As measured, Cu3SbSe4 (I-42m) has a formation enthalpy of -178.6 kJ/mol, or -0.2314 eV/atom (298 K, EMF). Within PBEsol, famatinite-type Cu3SbSe4 is found to have a ΔEf of -0.15 eV per atom.
ZnCuRuZr in Pmmm, No. 47 was studied in r2SCAN+rVV10, where its ΔEf equals -0.25 eV per atom.
Sn2PtLaSi in I4mm, No. 107 was studied in PET-OMat-S (machine-learned potential), where its ΔEf equals -0.69 eV per atom.
Within HSE06, AgSbS in Pmn21 is found to have a ΔEf of -0.02 eV per atom.
In3AlTe8 in Cm, No. 8 was studied in r2SCAN+D3(BJ)+SOC (remark: doubtful: it includes the strain energy of another functional's geometry), where its ΔEf equals -0.28 eV per atom.
Within HSE06, AgSrP in P-6m2, No. 187 (remark: doubtful: it includes the strain energy of another functional's geometry) is found to have a ΔEf of -0.79 eV per atom.
Ca2MgPAs in Cmc21 was studied in LDA, where its ΔEf equals -1.13 eV per atom.
Ga4AsSb3 in Pmm2, No. 25 was studied in optB88-vdW, where its ΔEf equals -0.18 eV per atom.